First-principles data

Q: What does M06-SX give for the neutral V$_{Al}$ defect (site 3 of 3) in In$_4$Al$_3$P$_5$Sb$_2$ [#8] (cell size N$_{atoms}$ = 42)?
A: The maximum site-projected spin moment is 0.234 μB.

Task: estimate the mBJ result for BaSrNiF$_6$ [#156].
Answer: maximum site-projected spin moment 1.846 μB

Task: estimate the DFT (LDA) result for CoB$_2$SnO$_6$ [#148].
Answer: maximum site-projected spin moment 2.659 μB

Task: estimate the DFT (r2SCAN) result for I substituting for S (site 3 of 3) in Cu2SnS3 [Cc] (1 in 18).
Answer: maximum site-projected spin moment 0.133 μB

Q: What does PBEsol+D3 give for the neutral V$_{As}$ defect (site 1 of 3) in Al$_6$PAs$_5$ [#115] (cell size N$_{atoms}$ = 48)?
A: The maximum site-projected spin moment is 0.175 μB.

Task: estimate the HISS result for the (0001) facet of NiGeO$_3$ [#148] (4.5 Å slab).
Answer: maximum site-projected spin moment 1.691 μB

Task: estimate the hybrid DFT (HSE06) result for a thin film exposing the (010) face of manganese orthogermanate (ca. 14 Å thick) (remark: not the ground state).
Answer: maximum site-projected spin moment 4.354 μB

Q: What does r2SCAN+rVV10 give for Na$_2$AuCoO$_4$ [#38] (remark: not the ground state)?
A: The maximum site-projected spin moment is 1.619 μB.

Task: estimate the WC result for NaNiSO$_4$F [#15] (remark: not the ground state).
Answer: maximum site-projected spin moment 1.654 μB

Q: What does hybrid DFT (HSE06) give for CrAlSe$_3$ [#36]?
A: The maximum site-projected spin moment is 3.164 μB.

Q: What does LDA+U give for a freestanding sheet of Co$_2$TeO$_3$Cl$_2$?
A: The maximum site-projected spin moment is 2.625 μB.

Q: What does HSEsol give for the (110) facet of Rh$_4$CoNi$_5$ [#12] (10.5 Å slab)?
A: The maximum site-projected spin moment is 2.343 μB.

Task: estimate the DFT (r2SCAN) result for monazite-type lanthanum chromate(V).
Answer: maximum site-projected spin moment 0.809 μB

Task: estimate the LDA+U result for MnPdO$_4$ [#12] (remark: not the ground state).
Answer: maximum site-projected spin moment 3.090 μB

Q: What does hybrid DFT (HSE06) give for the (101) facet of Cu$_2$ZrF$_8$ [#97] (9.4 Å slab)?
A: The maximum site-projected spin moment is 0.836 μB.

Q: What does rVV10 give for MoVTe$_4$ [#164] (remark: doubtful: the moment doesn't fit the electron count, so bands are partly filled on this k-mesh)?
A: The maximum site-projected spin moment is 1.032 μB.